Calculated properties

Crystal; Symmetry; Method; Formation energy from the elements [eV per atom]
NaPS2; C2/c; N12; -0.50